{"formula": "Se-doped Cu Σ5 (210)[001] symmetric tilt grain boundary (fcc)", "case": "area per solute atom of 0.86 nm²", "xc": "RPBE", "remark": "the same calculation in r2SCAN missed its lab check", "lowest segregation energy, referenced to a substitutional site in bulk Cu (negative values favour segregation) [eV]": -0.77}